Task: estimate the GGA-PBEsol result for neutral tin on the uranium site in hexagonal URhSn (P-62m) (27-atom cell, from the pure elements).
Answer: E$_f$ 0.2 eV

Q: What does GGA-PBEsol give for Sb substituting for Se in Ag2SeO3 (P21/c) (1 in 8) (remark: doubtful: it relaxed to a cell whose proportions differ from the given one's by over 8%)?
A: The substitution energy is 0.0 eV.

Q: What does r2SCAN meta-GGA give for cadmium incorporated on the indium sublattice in orthorhombic In$_2$GaBSb$_4$ (Pmm2) (1 in 8)?
A: The substitution energy is 0.4 eV.

Task: estimate the r2SCAN meta-GGA result for monoclinic MoNiB$_2$ (P2$_1$/m).
Answer: a 3.688 angstrom, b lattice parameter 3.034 angstrom, cell length c 6.609 angstrom, density 7.977 g/cm3, ⟨d$_{NN}$⟩ 1.973 angstrom and ∠(a, c) of the conventional cell 97.03 °

Q: What does r2SCAN+SOC give for a neutral barium vacancy (20-fold site) in rhombohedral Ba$_3$Pt$_7$Cu$_2$ (R-3m) (36-atom cell)?
A: The near-Fermi-level density of states (DOS, window half-width ≈ 0.4 eV) is 0.465 states/eV per atom.

Task: estimate the r2SCAN meta-GGA result for orthorhombic ZrNb$_2$C$_2$ (Immm).
Answer: formation energy -0.8 eV/atom

Q: What does HSE06 hybrid DFT give for the (010) face of orthorhombic HfAuN (Pmmn) (10.1 Å film)?
A: The calculated E$_g$ is 0.0 eV.

Q: What does HSE06 hybrid DFT give for monoclinic Cd$_8$Hg$_2$Te$_3$SSe$_6$ (Pm)?
A: The calculated E$_g$ is 0.6 eV.

Task: estimate the PET-MAD-S 1.6 (machine-learned potential) result for the (001) face of monoclinic BeTlBr$_3$ (C2/m) (21.7 Å film).
Answer: surface energy σ 0.1 J/m^2

Q: What does r2SCAN+SOC give for HfTaSi (P4/nmm)?
A: The atomic volume is 18 Å³ per atom.

Q: What does r2SCAN meta-GGA give for silicon incorporated on the boron sublattice in tetragonal Li$_2$AlBS$_4$ (I-4) (1 in 8)?
A: The substitution energy is 1.5 eV.

Task: estimate the r2SCAN+rVV10 result for a neutral selenium vacancy (site 1 of 3) in trigonal In$_4$Se$_3$S (P-3m1) (48-atom cell, from the pure elements).
Answer: E$_f$ 2.6 eV